According to r²SCAN ΔSCF, an In atom (with a share of the trapped electrons; neighbours O at 2.03, 2.11 and 2.18 Å; nearest metal In at 2.72 Å; 3.72 Å from the defect) at interstitial H (charge -1; as a hydroxyl; nearest metals Zn at 2.6 Å, Zn at 2.6 Å, In at 2.7 Å, Ga at 2.8 Å and Ga at 3.1 Å) in low-density amorphous InGaZnO4 (4.75 g/cm³) (remark: not checked against measurements; a learned potential made the glass; metals trap two of the electrons, and in HSE06 such forms are almost never as stable as charge +1; without the cell's charged background, about 0.2 eV higher per unit of positive charge) has a core-electron binding energy shift ΔCEBE of In 3d from the In mean in the defect-free film of -0.22 eV.
At the DD-r²SCAN level, Ag in an interstitial position in alpha-quartz silica (ground-state configuration in each charge state) (remark: a doubtful state; not checked against measurements) shows a (1-/1+) CTL above the VBM of 7.52 eV, a rate of change with pressure of ET − EV for the (+1/-1) level of 86 meV/GPa and a rate of change with pressure of EC − ET for the (+1/-1) level of 43 meV/GPa.